{"compound": "(0001) facet of wurtzite-type ZnO bearing 5.6 bridging hydroxyl (OH) groups per square nanometer", "system": "reaction [C6H6N]* + Hf(NMe2)4 → NMe2* + [C6H6N]Hf(NMe2)3 (Hf(NMe2)4 = tetrakis(dimethylamido)hafnium) at a full inhibitor layer of aniline (bound by aniline + OH* → C6H6N* + H2O; 4.9 per nm²), less one molecule per cell,, 10 Pa gas pressure, 1.44 nm² cell", "method": "transition-state theory on rev-vdW-DF2//r2SCAN+rVV10", "remark": "not checked against measurements; a higher saddle may lie on the way; a surface atom is drawn up, over an unknown barrier; in the adsorbed product the ligand only bridges to the surface; no saddle was found; other bonds change too; the polar slab has an unscreened field; the products lie above the transition state; with estimated vibrations", "log10 of the net rate per site in s⁻¹, ignoring competing reactions (150 °C)": -30.1, "log10 of the net rate per site in s⁻¹, ignoring competing reactions (250 °C)": -23.9, "log10 of the net rate per site in s⁻¹, ignoring competing reactions (350 °C)": -20.0}
{"compound": "bare cubic TaN(100), distorted", "system": "reaction Ru(dmbd)(CO)3 → RuC9H10O3* (in which its C bonds to the surface's N; Ru(dmbd)(CO)3 = tricarbonyl(2,3-dimethylbutadiene)ruthenium), 1.54 nm² cell, gas at 10 Pa", "method": "transition-state theory on optB88-vdW//r2SCAN+rVV10", "remark": "r2SCAN+rVV10 missed its lab check on sticking probabilities; a structure isn't fully relaxed; includes a rearrangement of the surface; its electronic state is in doubt; the adsorbed molecule has a nearly broken bond; the ideal slab's distortion is peculiar to this cell; the product can fall back, so it assumes a further step that takes 1 s; with estimated vibrations", "log10 of the net rate per site in s⁻¹, ignoring competing reactions (150 °C)": -6.0, "log10 of the net rate per site in s⁻¹, ignoring competing reactions (250 °C)": -4.7, "log10 of the net rate per site in s⁻¹, ignoring competing reactions (350 °C)": -3.9, "log10 of the net rate per site in s⁻¹, ignoring competing reactions (450 °C)": -3.3}
{"compound": "a-Al₂O₃ with a surface OH coverage of 7.2 per nm²", "system": "reaction O-H* + HfCl4 → O-HfCl3* + HCl at a full inhibitor layer of bis(dimethylamino)dimethylsilane (bound by SiMe2(NMe2)2 + H* → SiC4H12N* + C2H7N; 1.8 per nm²), 10 Pa gas pressure, 1.11 nm² cell", "method": "transition-state theory on ωB97M-V//r2SCAN+rVV10", "remark": "not checked against measurements; a lower path may exist; from a constrained structure, not a true saddle; one patch of a glass that a learned potential made; the separated products may be too high; the slab has a lower form; the top may be a constrained point on the way into the layer; with estimated vibrations", "log10 of the net rate per site in s⁻¹, ignoring competing reactions (150 °C)": -4.6, "log10 of the net rate per site in s⁻¹, ignoring competing reactions (250 °C)": -1.3, "log10 of the net rate per site in s⁻¹, ignoring competing reactions (350 °C)": 0.8}
{"compound": "clean Ru(0001) surface", "system": "reaction TiBr4 → TiBr3* + Br* at a full inhibitor layer of (dimethylamino)trimethylsilane (bound by SiMe3(NMe2) → SiC5H14N* + ½ H2; 1.9 per nm²), 10 Pa gas pressure, 1.57 nm² cell", "method": "transition-state theory on optB88-vdW//r2SCAN+rVV10", "remark": "not checked against measurements; from a constrained structure, not a true saddle; the adsorbed precursor is ionized, so this holds only at about one per cell; the inhibitors move aside, over an unknown barrier; the product can fall back, so it assumes a further step that takes 1 s; the top may be a constrained point on the way into the layer; with estimated vibrations", "log10 of the net rate per site in s⁻¹, ignoring competing reactions (250 °C)": 3.8, "log10 of the net rate per site in s⁻¹, ignoring competing reactions (400 °C)": 3.0, "log10 of the net rate per site in s⁻¹, ignoring competing reactions (550 °C)": 1.0}